{"formula": "Ni2GaSi", "sg": "P4/mmm", "case": "(110)-oriented surface, 7.9 Å thick film", "xc": "r2SCAN", "density of states N(E) averaged over approximately EF ± 0.2 eV [states/eV per atom]": 0.482}
{"formula": "Ti5PtZn2", "sg": "I4/mmm", "case": "(100) surface, 3.8 Å film", "xc": "r2SCAN", "density of states N(E) averaged over approximately EF ± 0.2 eV [states/eV per atom]": 1.607}
{"formula": "Y2IrIn", "sg": "P4/mmm", "xc": "BEEF-vdW", "remark": "doubtful", "density of states N(E) averaged over approximately EF ± 0.2 eV [states/eV per atom]": 0.509}
{"formula": "Mg3Zr2", "sg": "R-3m", "xc": "HSE12s", "density of states N(E) averaged over approximately EF ± 0.2 eV [states/eV per atom]": 0.475}